First-principles data

HoAl3 in P63/mmc, elements: metals by r2SCAN => minimum swap energy ΔE_swap over pairs of unlike atoms 3.33 eV
CaPoO₃ in R-3, elements: metals by PBE0 => minimum swap energy ΔE_swap over pairs of unlike atoms 0.15 eV
La₃Pd₃Sb₄ in I-43d by r2SCAN+rVV10 (remark: another defect is cheaper) => minimum swap energy ΔE_swap over pairs of unlike atoms 1.71 eV
ThSi2-type BaGe2 in I41/amd, elements: metals by r2SCAN (remark: another defect is cheaper) => minimum swap energy ΔE_swap over pairs of unlike atoms 4.75 eV
chalcopyrite MgSiP2 in I-42d, elements: metals by r2SCAN => minimum swap energy ΔE_swap over pairs of unlike atoms 2.09 eV
B2 RuAl in Pm-3m, elements: metals by r2SCAN => minimum swap energy ΔE_swap over pairs of unlike atoms 2.05 eV
Ni6GaSi in P4/mmm by r2SCAN => minimum swap energy ΔE_swap over pairs of unlike atoms 0.12 eV
NaBa₃TaO₆ in R-3c, elements: metals by r2SCAN => minimum swap energy ΔE_swap over pairs of unlike atoms 1.94 eV
LiSiB in P6₃mc by r2SCAN => minimum swap energy ΔE_swap over pairs of unlike atoms 1.51 eV
half-Heusler ZrNiSb, elements: metals by r2SCAN (remark: another defect is cheaper) => minimum swap energy ΔE_swap over pairs of unlike atoms 3.03 eV
CuHg₂InS₄ in Pmn2₁ by r2SCAN => minimum swap energy ΔE_swap over pairs of unlike atoms 0.18 eV
L12 GdAl₃, elements: metals by r2SCAN => minimum swap energy ΔE_swap over pairs of unlike atoms 3.61 eV
Fe₃As in Cmcm, elements: metals by r2SCAN => minimum swap energy ΔE_swap over pairs of unlike atoms 1.50 eV
LiMgScTeO6 in P1 by r2SCAN => minimum swap energy ΔE_swap over pairs of unlike atoms 0.10 eV
marcasite-type OsTe₂, elements: metals by r2SCAN+rVV10 => minimum swap energy ΔE_swap over pairs of unlike atoms 5.22 eV
OsAs2Se in P1 by r2SCAN => minimum swap energy ΔE_swap over pairs of unlike atoms 5.38 eV